r2SCAN run on BaSr2Nb6F20 (space group Cc), neutral missing Nb atom, at the Nb-rich extreme finished: formation energy = 1.7 eV